{"compound": "SiO2/Si(110) structure after nitridation", "system": "Si atom (bonded to 3 O at 1.60 to 1.61 Å and 1 N at 1.73 Å; bonded to the added O; 0.8 Å into the amorphous SiO2 from the interface) at an N dangling bond (backed by two Si) with O in place of the N (charge 0; 0.1 Å into the amorphous SiO2 from the interface) in a stack", "method": "PBEsol ΔSCF on HSE06 geometries", "remark": "atoms' shifts narrowly missed their lab check; one small model of the interface; the frozen core made Si's shifts 12% too large in test molecules", "Si 2p core-level shift relative to the same atom in the defect-free structure [eV]": 0.33, "initial-state contribution to the Si 2p core-level shift relative to the same atom without the defect [eV]": 0.24, "final-state (screening) contribution to the Si 2p binding energy shift relative to the same atom in the defect-free structure [eV]": 0.09}